crystal	symmetry	system	theory	calculated lowest direct band-gap energy E_dir [eV]
CuAuO	Cmme	-	DFT (PBE)	0.195
ZrSiO4	Cmmm	on the lattice of TiSiO4	DFT (PBE)	1.264